First-principles data

compound, space group, case, method, remark, result, expt.
ZrNbO4F, "P2221, no. 17", "temperature: 300, carriers: electrons, doping: 19", r²SCAN's bands with HSE06's correction to the gap (with spin-orbit coupling), -, computed band gap with spin-orbit coupling 4.80 eV, -
SrMg2Bi2, P-3m1, (10-11) surface, r2SCAN, -, surface energy 0.40 J/m², -
ordered MgTe0.75Se0.25, "Pmn21, no. 31", (010) face, r²SCAN+rVV10, -, surface energy 0.46 J/m², -
1T-titanium(IV) telluride, -, -, "Meep, on r²SCAN+D4", -, wire-grid extinction ratio at 248 nm 20.6 dB; wire-grid transmittance at 248 nm 43 %, -
SrIrO4, "C2/c, no. 15", -, "r²SCAN with the gap of HSE06, with independent particles", -, film's extinction coefficient k at 193 nm 0.55; film's refractive index n at 193 nm 2.04, -
chalcopyrite BeSiAs2, "I-42d, no. 122", -, r2SCAN, -, electronic permittivity by r2SCAN 9.63, -
HfTaN, "P3m1, no. 156", -, PBEsol, -, bulk modulus 244 GPa, -
AcAlO3, "Pm-3m, no. 221", -, HSE06, -, computed band gap 5.60 eV, -
Ba2PbCeO6, "R-3, no. 148", -, r²SCAN+rVV10, -, volume 16.3 Å³ per atom, -
Sc2O, "I41/amd, no. 141", (001) face, r2SCAN, -, surface energy 1.20 J/m², -
MnRhGe4, "I4/mcm, no. 140", -, r2SCAN, -, bulk modulus 100 GPa, -
LuPdSn, P-62m, -, PBEsol, -, bulk modulus 109 GPa, -
Ba4Mg, "I4/mmm, no. 139", -, r²SCAN+rVV10, -, formation energy -0.03 eV per atom, -
CuAl3P2Se2, "P-4m2, no. 115", -, "PBEsol, with HSE06's band energies", -, "weighted hole mobility, the mobility times the density-of-states mass to the power 3/2 87 cm²/(V s); hole mobility in the basal plane, where the crystal is tetragonal, trigonal or hexagonal 61 cm²/(V s)", -
Ca3Al2Si3O12, Ia-3d, -, r2SCAN, -, "electronic permittivity 3.05; lowest optical vibration at Γ 153 cm⁻¹; highest vibration at Γ, with the longitudinal shift 1008 cm⁻¹; mean frequency of the polar vibrations 309 cm⁻¹", -
MgPo, F-43m, -, r2SCAN, -, density 5.24 g/cm³; energy above competing phases -403 meV/atom, "MgPo (NiAs type, P63/mmc): density 6.7 g/cm³ (calculated from lattice parameters)"
ZnAl2GeN4, "Pmn21, no. 31", -, HSE06, -, computed least direct gap 4.42 eV, -
Y4MnSe7, Cm, -, r2SCAN, -, bulk modulus 66 GPa, -
TaRu2, "Pnma, no. 62", (013) face, r²SCAN+rVV10, -, surface energy 3.09 J/m², -
Hf2GaSi, "Amm2, no. 38", -, "phonons alone in r²SCAN, at 300 K", -, mean free path of electrons at 300 K in r2SCAN 9.0 nm, -
Y5Te4I, "I4/m, no. 87", -, HSE06, -, computed band gap 0.00 eV, -
BaCaZnP2, "Cmc21, no. 36", (011) face, r²SCAN+rVV10, may be polar, surface energy 0.92 J/m², -
Ag2HgSiS4, "I-42m, no. 121", -, r2SCAN, -, density 5.30 g/cm³; energy above competing phases 10 meV/atom; cohesive energy 3.25 eV/atom, -
ZnAlAsS, "R3m, no. 160", -, a fit to the RPA's screening (on r²SCAN's bands), -, inverse range of the screening 1.22 Å⁻¹, -
tetragonal double perovskite Sr2GaSbO6, -, -, r²SCAN+U, -, density 6.30 g/cm³; energy above competing phases -13 meV/atom, density 6.22 g/cm³ (tetragonal)
ZnCN2 (zinc carbodiimide), "I-42d, no. 122", -, HSE06, -, computed least direct gap 5.34 eV, -
reidite (zirconium(IV) silicate), -, -, r²SCAN+rVV10, -, net magnetic moment 0.00 μB per atom, -
Li2HgTl, "P4/mmm, no. 123", (110) face, r²SCAN+rVV10, -, work function 3.63 eV, -
Cs2SnP2, "Ibam, no. 72", -, HSEsol, -, static dielectric constant 10.8, -
LaPtAg, "Cmcm, no. 63", -, r2SCAN, -, volume 23.4 Å³ per atom, -
Sr4SnN4, P-1, -, r²SCAN+rVV10, -, lattice thermal conductivity along a at 300 K by the Boltzmann equation in r2SCAN 3.23 W/(m K); lattice thermal conductivity along b at 300 K by the Boltzmann equation in r2SCAN 2.70 W/(m K); lattice thermal conductivity along c at 300 K by the Boltzmann equation in r2SCAN 2.62 W/(m K); free path beyond which half of the heat is carried at 300 K by the Boltzmann equation in r2SCAN 32.8 nm; mean lattice thermal conductivity with one isotope of each element at 300 K by the Boltzmann equation in r2SCAN 2.92 W/(m K); share of the heat-carrying phonons' scattering that is by four-phonon collisions at 300 K by the Boltzmann equation in r2SCAN 6.9 %, -
ilmenite-type TiSnO3, R-3, -, HSE06, -, computed least direct gap 2.35 eV, -